First-principles data

CHGNet 0.3.0+D3(BJ) (machine-learned potential) run on AgBiS2 (R-3m, No. 166), +3.6% [11-20] uniaxial strain finished: lowest optical-branch frequency at the BZ center (negative for an imaginary mode) = -89.25 cm-1